Task: estimate the r2SCAN+rVV10 result for a two-dimensional structure of Ge6InTe8 [No. 148] (1 layer).
Answer: mean distance to the nearest neighbour 2.688 Å, height between the outermost atoms 3.413 Å and lattice constant a 9.638 Å